First-principles data

## hafnium titanium molybdenum nitride Hf2TiMoN2 in Amm2, No. 38, (010) face, slab thickness = 14.9 Å
optB88-vdW results
remark: doubtful: it includes the strain energy of another functional's geometry
surface energy: 2.66 J/m2

## LaIrZn in Pnma
HSE03 results
density of states within about 0.4 eV of the Fermi level: 0.453 states/eV per atom

## Mg5Zn2In in Fmmm, neutral Mg vacancy (4-fold site), 32-atom cell
r²SCAN results
density of states within about 0.4 eV of the Fermi level: 0.358 states/eV per atom

## gadolinium silicide GdSi, (010) thin film, ~8 Å thick, outermost Gd replaced by La
GGA-PBEsol results
work function: 2.69 eV

## ordered Ta0.625Nb0.375C in R-3m, No. 166, point defect Hf_Nb (site 2 of 2), Hf doping level: 11.1%
GGA-PBEsol results
density of states within about 0.4 eV of the Fermi level: 0.322 states/eV per atom

## magnesium zirconium sulfide Mg6ZrS8 in I4/mmm, No. 139, point defect Sb_S (6-fold site), sublattice concentration 1/16
HLE16 results
largest spin moment on one atom: 0.328 μB

## molybdenum tungsten oxide MoW2O8 in Amm2, No. 38
AM05 results
density of states within about 0.4 eV of the Fermi level: 0.308 states/eV per atom

## intermetallic LaNi2Ga in P6_3/mmc, No. 194
PET-OMat-S (machine-learned potential) results
elastic constant C44: 19.31 GPa
Poisson's ratio (Hill average): 0.333
longitudinal speed of sound in a polycrystal: 4.061 km/s
transverse speed of sound in a polycrystal: 2.031 km/s
elastic Debye temperature: 257.2 K